{"formula": "Ge(111), each top Ge atom capped by one H, after adsorption of 9.6 H nm⁻²", "case": "lateral cell area of 1.25 nm²", "xc": "r2SCAN+rVV10", "remark": "a rebuilt layer, which a real surface needn't reach", "mean Bader charge before the modification (lifted surface Ge bonded to 2 H of the added atoms) [e]": 0.16, "mean Bader charge after the modification (lifted surface Ge bonded to 2 H of the added atoms) [e]": 0.80, "mean length of the intact back bonds to Ge before the modification (lifted surface Ge bonded to 2 H of the added atoms) [Å]": 2.438, "mean length of the intact back bonds to Ge after the modification (lifted surface Ge bonded to 2 H of the added atoms) [Å]": 2.410}
{"formula": "H adsorbed on clean cubic TaN(100), coverage 10.4 nm⁻²", "case": "lateral cell area of 0.77 nm²", "xc": "r2SCAN+rVV10", "remark": "a rebuilt layer, which a real surface needn't reach; the slab may be too thin; the starting surface has a lower form", "mean Bader charge before the modification (lifted surface N bonded to 2 H of the added atoms) [e]": -1.78, "mean Bader charge after the modification (lifted surface N bonded to 2 H of the added atoms) [e]": -1.35, "mean length of the intact back bonds to Ta before the modification (lifted surface N bonded to 2 H of the added atoms) [Å]": 2.277, "mean length of the intact back bonds to Ta after the modification (lifted surface N bonded to 2 H of the added atoms) [Å]": 2.173}
{"formula": "initially bare GaAs(110), after adsorbing 17.7 H per nm²", "case": "1.35 nm² cell", "xc": "r2SCAN+rVV10", "remark": "a rebuilt layer, which a real surface needn't reach", "mean Bader charge before the modification (surface As bonded to 1 H of the added atoms) [e]": -0.68, "mean Bader charge after the modification (surface As bonded to 1 H of the added atoms) [e]": -0.31, "mean length of the intact back bonds to Ga before the modification (surface As bonded to 1 H of the added atoms) [Å]": 2.445, "mean length of the intact back bonds to Ga after the modification (surface As bonded to 1 H of the added atoms) [Å]": 2.451}
{"formula": "initially bare α-Al2O3(0001), after replacing 5.1 O per nm² by S", "case": "lateral cell area of 1.37 nm²", "xc": "r2SCAN+rVV10", "remark": "a rebuilt layer, which a real surface needn't reach", "mean Bader charge before the modification (surface Al bonded to 1 S of the added atoms) [e]": 2.57, "mean Bader charge after the modification (surface Al bonded to 1 S of the added atoms) [e]": 2.52, "mean length of the intact back bonds to O before the modification (surface Al bonded to 1 S of the added atoms) [Å]": 1.808, "mean length of the intact back bonds to O after the modification (surface Al bonded to 1 S of the added atoms) [Å]": 1.816}